Simulation summary

## AlNbO4 (space group F-43m)
BEEF-vdW results
atomic volume: 24.1 Å3/atom